| Formula | Case | Functional | Remark | Result |
|---|---|---|---|---|
| CH₂C(CH₂)NH₂* → CH₂C(CH₂)NH* + H* step on the (001) face of Al/Cu-terminated η2-CuAl, indexed with b < c < a | - | harmonic transition-state theory on RPBE//rev-vdW-DF2 | - | base-10 logarithm of the forward reaction rate constant in s⁻¹ at 200 °C 1.4; base-10 logarithm of the forward reaction rate constant in s⁻¹ at 300 °C 3.3; base-10 logarithm of the forward reaction rate constant in s⁻¹ at 400 °C 4.7; log₁₀(k_−1/s⁻¹), reverse step, per site with θ = 1 for each reacting adsorbate, T = 300 °C 0.4 |
| surface reaction (CH₃)₃CNH₂(a) → (CH₃)₃CNH(a) + H(a) on the Al termination of Al₃Ta(110) in the presence of 17.2 preadsorbed Al atoms per nm² | supercell area of 1.4 nm² | harmonic transition-state theory on optB88-vdW//rev-vdW-DF2 | the same calculation in rev-vdW-DF2 missed its lab check on clean surfaces' barriers | base-10 logarithm of the forward reaction rate constant in s⁻¹ at 200 °C 3.4; base-10 logarithm of the forward reaction rate constant in s⁻¹ at 300 °C 5.2; base-10 logarithm of the forward reaction rate constant in s⁻¹ at 400 °C 6.4; log₁₀(k_−1/s⁻¹), reverse step, per site with θ = 1 for each reacting adsorbate, T = 300 °C 0.4; log10 of the reaction probability per incident gas molecule at 300 °C -3.3 |
| CoH(PF₃)₄* dissociation to Co(PF₃)₄* + H* on the (111) face of Si-terminated CoSi₂ carrying 4.0 CH₃ per nm² | supercell area of 1.49 nm² | harmonic transition-state theory on RPBE//rev-vdW-DF2 | the saddle has no imaginary mode on a rigid slab; may be too fast, as any rise to the separated fragments isn't counted; the reactant is unbound in this method, so this means little | base-10 logarithm of the forward reaction rate constant in s⁻¹ at 200 °C 6.9; base-10 logarithm of the forward reaction rate constant in s⁻¹ at 300 °C 7.9; base-10 logarithm of the forward reaction rate constant in s⁻¹ at 400 °C 8.6 |
| the reaction SiH2Cl2* → SiHCl2* + H* on Ni/Si-terminated NiSi(111) precovered with 1.3 iPr-amd per nm² | 1.54 nm² cell, iPr-amd: N,N'-diisopropylacetamidinate | harmonic transition-state theory on optB88-vdW//rev-vdW-DF2 | the same calculation in rev-vdW-DF2 missed its lab check on clean surfaces' barriers; the saddle is mainly another motion than the bond's breaking | base-10 logarithm of the forward reaction rate constant in s⁻¹ at 200 °C 9.4; base-10 logarithm of the forward reaction rate constant in s⁻¹ at 300 °C 9.8; base-10 logarithm of the forward reaction rate constant in s⁻¹ at 400 °C 10.0; log₁₀(k_−1/s⁻¹), reverse step, per site with θ = 1 for each reacting adsorbate, T = 300 °C 1.7; log10 of the probability of reaction per impinging gas molecule at 300 °C, provided the layer does not block it -0.6 |
| reaction Hf(N(CH3)2)3Cp(NH)* → Hf(N(CH3)2)2Cp(NH)* + N(CH3)2* on Hf/N-terminated HfN(100) | - | harmonic transition-state theory on optB88-vdW//rev-vdW-DF2 | the same calculation in rev-vdW-DF2 missed its lab check on barriers | base-10 logarithm of the forward reaction rate constant in s⁻¹ at 200 °C 8.5; base-10 logarithm of the forward reaction rate constant in s⁻¹ at 300 °C 9.3; base-10 logarithm of the forward reaction rate constant in s⁻¹ at 400 °C 9.8; log₁₀(k_−1/s⁻¹), reverse step, per site with θ = 1 for each reacting adsorbate, T = 300 °C 4.2 |
| reaction Mo((CH₃)₃CN)2(NH₃)* = Mo((CH₃)₃CN)2* + NH₃* on the β-Mo₂N(001) surface terminated by Mo/N | - | harmonic transition-state theory on optB88-vdW//rev-vdW-DF2 | the same calculation in rev-vdW-DF2 missed its lab check on barriers; the program warned about an electronic state | base-10 logarithm of the forward reaction rate constant in s⁻¹ at 200 °C 10.9; base-10 logarithm of the forward reaction rate constant in s⁻¹ at 300 °C 11.5; base-10 logarithm of the forward reaction rate constant in s⁻¹ at 400 °C 11.8; log₁₀(k_−1/s⁻¹), reverse step, per site with θ = 1 for each reacting adsorbate, T = 300 °C 5.2 |
| the reaction CH2C(O)CHC(O)O* → CH2C(O)CHCO* + O* on Pt(111) | - | harmonic transition-state theory on r2SCAN+rVV10//rev-vdW-DF2 | the same calculation in rev-vdW-DF2 missed its lab check on barriers | base-10 logarithm of the forward reaction rate constant in s⁻¹ at 200 °C 0.6; base-10 logarithm of the forward reaction rate constant in s⁻¹ at 300 °C 2.7; base-10 logarithm of the forward reaction rate constant in s⁻¹ at 400 °C 4.2; log₁₀(k_−1/s⁻¹), reverse step, per site with θ = 1 for each reacting adsorbate, T = 300 °C 2.9 |
| O₂_ads → 2 O_ads on Ru(0001) (CH₃ precoverage = 5.9 nm⁻²) | supercell area of 1.02 nm² | harmonic transition-state theory on rev-vdW-DF2 | this method missed its lab check on clean surfaces' barriers; an adsorbed state may be short-lived | base-10 logarithm of the forward reaction rate constant in s⁻¹ at 200 °C 12.6; base-10 logarithm of the forward reaction rate constant in s⁻¹ at 300 °C 12.7; base-10 logarithm of the forward reaction rate constant in s⁻¹ at 400 °C 12.8 |
| reaction H2* → 2 H* on Al/Sc-terminated Al3Sc(111) precovered with 16.4 Al per nm² | supercell area of 1.16 nm² | harmonic transition-state theory on rev-vdW-DF2 | this method missed its lab check on clean surfaces' barriers | base-10 logarithm of the forward reaction rate constant in s⁻¹ at 200 °C 2.0; base-10 logarithm of the forward reaction rate constant in s⁻¹ at 300 °C 3.3; base-10 logarithm of the forward reaction rate constant in s⁻¹ at 400 °C 4.3; log10 of the reaction probability per incident gas molecule at 300 °C -7.9 |
| reaction Ni(Me-amd)2* + H* → Ni(Me-amd)* + HMe-amd* on Al-terminated Ni2Al3(10-11) | HMe-amd: N,N'-dimethylacetamidine, Me-amd: N,N'-dimethylacetamidinate | harmonic transition-state theory on rev-vdW-DF2 | this method missed its lab check on barriers; the saddle is only one stage's, and another may be higher; a lower path, on which other bonds change too, may exist; the barrier may be far too high, as the path may not begin at the reactant's lowest pose; DFT didn't follow the whole path | log10 of the forward rate coefficient in s⁻¹ per surface site at 200 °C, for unit coverages of the reactants -2.9; log10 of the forward rate coefficient in s⁻¹ per surface site at 300 °C, for unit coverages of the reactants -0.3; log10 of the forward rate coefficient in s⁻¹ per surface site at 400 °C, for unit coverages of the reactants 1.6; log₁₀(k_−1/s⁻¹), reverse step, per site with θ = 1 for each reacting adsorbate, T = 300 °C -3.2 |
| the reaction AlCl3* → AlCl2* + Cl* on Al/Ir-terminated IrAl(110) precovered with 3.9 Al per nm² | 1.02 nm² cell | harmonic transition-state theory on optB88-vdW//rev-vdW-DF2 | the same calculation in rev-vdW-DF2 missed its lab check on clean surfaces' barriers; it may split as it lands; may be too fast, as any rise to the separated fragments isn't counted | base-10 logarithm of the forward reaction rate constant in s⁻¹ at 200 °C 5.5; base-10 logarithm of the forward reaction rate constant in s⁻¹ at 300 °C 6.8; base-10 logarithm of the forward reaction rate constant in s⁻¹ at 400 °C 7.7 |
| surface reaction TiF₄(a) → TiF₃(a) + F(a) on the Al termination of Al₃Ti(110) in the presence of 17.1 preadsorbed Al atoms per nm² | supercell area of 1.4 nm² | harmonic transition-state theory on optB88-vdW//rev-vdW-DF2 | the same calculation in rev-vdW-DF2 missed its lab check on clean surfaces' barriers; a structure isn't fully relaxed; DFT didn't follow the whole path; may be too fast, as any rise to the separated fragments isn't counted | base-10 logarithm of the forward reaction rate constant in s⁻¹ at 200 °C 11.3; base-10 logarithm of the forward reaction rate constant in s⁻¹ at 300 °C 11.4; base-10 logarithm of the forward reaction rate constant in s⁻¹ at 400 °C 11.5; log10 of the reaction probability per incident gas molecule at 300 °C 0.0 |
| MoO₂I(ads) → MoOI(ads) + O(ads) on Mo(110) at an O precoverage of 6.2 nm⁻² | supercell area of 1.12 nm² | harmonic transition-state theory on optB88-vdW//rev-vdW-DF2 | the same calculation in rev-vdW-DF2 missed its lab check on clean surfaces' barriers; the layer rearranges into a higher form than its reference, and a lower one may exist | base-10 logarithm of the forward reaction rate constant in s⁻¹ at 200 °C 8.3; base-10 logarithm of the forward reaction rate constant in s⁻¹ at 300 °C 9.1; base-10 logarithm of the forward reaction rate constant in s⁻¹ at 400 °C 9.7 |
| H-transfer step from adsorbed SiHF₂ to the Ir(100) surface, SiHF₂* → SiF₂* + H* | - | harmonic transition-state theory on RPBE//rev-vdW-DF2 | the saddle is mainly another motion than the bond's breaking | base-10 logarithm of the forward reaction rate constant in s⁻¹ at 200 °C 12.2; base-10 logarithm of the forward reaction rate constant in s⁻¹ at 300 °C 12.2; base-10 logarithm of the forward reaction rate constant in s⁻¹ at 400 °C 12.2; log₁₀(k_−1/s⁻¹), reverse step, per site with θ = 1 for each reacting adsorbate, T = 300 °C 1.9 |
| fluorine-assisted abstraction H₂O* + F* → HF* + OH* on Rh(111) precovered with 11.9 F per nm² | supercell area of 1.01 nm² | harmonic transition-state theory on rev-vdW-DF2 | this method missed its lab check on clean surfaces' barriers; the barrier may be too low, as DFT didn't follow the whole path | log10 of the forward rate coefficient in s⁻¹ per surface site at 200 °C, for unit coverages of the reactants 4.8; log10 of the forward rate coefficient in s⁻¹ per surface site at 300 °C, for unit coverages of the reactants 6.2; log10 of the forward rate coefficient in s⁻¹ per surface site at 400 °C, for unit coverages of the reactants 7.2 |
| elementary step CHCN* → CH* + CN* on RuAl(110) with mixed Al/Ru termination | - | harmonic transition-state theory on rev-vdW-DF2 | this method missed its lab check on barriers | base-10 logarithm of the forward reaction rate constant in s⁻¹ at 200 °C 8.3; base-10 logarithm of the forward reaction rate constant in s⁻¹ at 300 °C 9.2; base-10 logarithm of the forward reaction rate constant in s⁻¹ at 400 °C 9.8; log₁₀(k_−1/s⁻¹), reverse step, per site with θ = 1 for each reacting adsorbate, T = 300 °C 1.1 |
| Co(CH₂CHCH₂)(CO)₃* + H* → Co(CO)₃* + CH₃CHCH₂* step on the (0001) surface of Co | - | harmonic transition-state theory on optB88-vdW//rev-vdW-DF2 | the same calculation in rev-vdW-DF2 missed its lab check on barriers; a ligand is bound by another atom than usual | log10 of the forward rate coefficient in s⁻¹ per surface site at 200 °C, for unit coverages of the reactants 1.2; log10 of the forward rate coefficient in s⁻¹ per surface site at 300 °C, for unit coverages of the reactants 3.3; log10 of the forward rate coefficient in s⁻¹ per surface site at 400 °C, for unit coverages of the reactants 4.9; log₁₀(k_−1/s⁻¹), reverse step, per site with θ = 1 for each reacting adsorbate, T = 300 °C 1.1 |
| surface reaction SiCl₄(a) → SiCl₃(a) + Cl(a) on the Si termination of NiSi₂(111) in the presence of 13.0 preadsorbed Si atoms per nm² | supercell area of 1.15 nm² | harmonic transition-state theory on r2SCAN+rVV10//rev-vdW-DF2 | the same calculation in rev-vdW-DF2 missed its lab check on clean surfaces' barriers; the saddle is mainly another motion than the bond's breaking | base-10 logarithm of the forward reaction rate constant in s⁻¹ at 200 °C 6.2; base-10 logarithm of the forward reaction rate constant in s⁻¹ at 300 °C 7.2; base-10 logarithm of the forward reaction rate constant in s⁻¹ at 400 °C 8.0; log10 of the reaction probability per incident gas molecule at 300 °C -4.8 |
| bond cleavage in MoO₂Br₂* forming MoOBr₂* + O* on Si-terminated tetragonal MoSi₂(112) after preadsorption of 12.1 O atoms nm⁻² | supercell area of 1.24 nm² | harmonic transition-state theory on optB88-vdW//rev-vdW-DF2 | the same calculation in rev-vdW-DF2 missed its lab check on clean surfaces' barriers; the surface itself rearranges; the layer rearranges into a higher form than its reference, and a lower one may exist; it may split as it lands; the layer has a lower arrangement that the search missed; may include a further rebuilding of the surface; only an estimate, as no saddle converged; may be too fast, as any rise to the separated fragments isn't counted | base-10 logarithm of the forward reaction rate constant in s⁻¹ at 200 °C 3.7; base-10 logarithm of the forward reaction rate constant in s⁻¹ at 300 °C 5.1; base-10 logarithm of the forward reaction rate constant in s⁻¹ at 400 °C 6.1 |
| the reaction SiH3CH3* → SiH2CH3* + H* on Si-terminated C54-TiSi2(111) precovered with 3.7 N(CH3)2 per nm² | 1.36 nm² cell | harmonic transition-state theory on RPBE//rev-vdW-DF2 | the barrier may be too high, as the path starts above the reactants' lowest state; the layer rearranges into a higher form than its reference, and a lower one may exist; the reactant is unbound in this method, so this means little | base-10 logarithm of the forward reaction rate constant in s⁻¹ at 200 °C -1.7; base-10 logarithm of the forward reaction rate constant in s⁻¹ at 300 °C 0.5; base-10 logarithm of the forward reaction rate constant in s⁻¹ at 400 °C 2.0 |
| reaction SiCH3* + H* → CH4* + Si* on Si/Ti-terminated Ti5Si3(0001) | - | harmonic transition-state theory on RPBE//rev-vdW-DF2 | the program warned about an electronic state; a stray imaginary mode, so a lower structure may lie near; a lower path, on which other bonds change too, may exist; a much lower path may exist | log10 of the forward rate coefficient in s⁻¹ per surface site at 200 °C, for unit coverages of the reactants -24.7; log10 of the forward rate coefficient in s⁻¹ per surface site at 300 °C, for unit coverages of the reactants -17.8; log10 of the forward rate coefficient in s⁻¹ per surface site at 400 °C, for unit coverages of the reactants -13.0; log₁₀(k_−1/s⁻¹), reverse step, per site with θ = 1 for each reacting adsorbate, T = 300 °C -9.2 |
| elementary step SiClF₃* + * → SiClF₂* + F* on Mo₅Si₃(110) with Si termination | - | harmonic transition-state theory on rev-vdW-DF2 | this method missed its lab check on barriers; DFT didn't follow the whole path | base-10 logarithm of the forward reaction rate constant in s⁻¹ at 200 °C 3.5; base-10 logarithm of the forward reaction rate constant in s⁻¹ at 300 °C 4.9; base-10 logarithm of the forward reaction rate constant in s⁻¹ at 400 °C 5.9; log₁₀(k_−1/s⁻¹), reverse step, per site with θ = 1 for each reacting adsorbate, T = 300 °C 0.8; log10 of the reaction probability per incident gas molecule at 300 °C -8.7 |
| Nb(CH₃)₃Cl₂* → Nb(CH₃)₂Cl₂* + CH₃* on Si-terminated NbSi₂(101̄2) with 13.7 preadsorbed Si atoms/nm² | supercell area of 1.53 nm² | harmonic transition-state theory on r2SCAN+rVV10//rev-vdW-DF2 | the same calculation in rev-vdW-DF2 missed its lab check on clean surfaces' barriers; an adsorbed state may be short-lived; a ligand has nearly left the adsorbed molecule; the layer has a lower arrangement that the search missed; the barrier may be too high, as the path starts above the reactants' lowest state; may be too fast, as any rise to the separated fragments isn't counted | base-10 logarithm of the forward reaction rate constant in s⁻¹ at 200 °C 2.0; base-10 logarithm of the forward reaction rate constant in s⁻¹ at 300 °C 3.7; base-10 logarithm of the forward reaction rate constant in s⁻¹ at 400 °C 4.8 |
| decomposition of surface-bound SiH₃Cl to surface-bound SiH₃ and Cl on Si-terminated IrSi(011) (b < a < c) bearing an F precoverage of 5.1 per nm² | supercell area of 1.57 nm² | harmonic transition-state theory on optB88-vdW//rev-vdW-DF2 | the same calculation in rev-vdW-DF2 missed its lab check on clean surfaces' barriers; it may split as it lands | base-10 logarithm of the forward reaction rate constant in s⁻¹ at 200 °C -7.0; base-10 logarithm of the forward reaction rate constant in s⁻¹ at 300 °C -3.7; base-10 logarithm of the forward reaction rate constant in s⁻¹ at 400 °C -1.3 |